DFT results

| Compound | Case | Method | Remark | Length of the new Mo-H bond in the product [Å] |
|---|---|---|---|---|
| non-crystalline Ta2O5 with 4.7 OH nm⁻², on which O-H* + MoO2Br2 → O-MoO2Br* + HBr has taken place | reaction MoO2Br* + H2 → MoHO2* + HBr, slab cell with a surface area of 1.27 nm² | r2SCAN+rVV10 | one patch of a glass that a learned potential made; the precursor's own reaction is doubtful; the slab has a lower form | 1.72 |
| methylated amorphous SiO2 (a model of SiOCH), with 2.8 Si-CH3 and 1.4 OH per nm², carrying the product of Mo(CO)6 → Mo(CO)5* + CO | reaction Mo(CO)5* + H2 → Mo(CO)4(H2)* + CO, slab cell with a surface area of 1.45 nm² | r2SCAN+rVV10 | one patch of a glass that a learned potential made; the slab may have a lower form | 1.98 |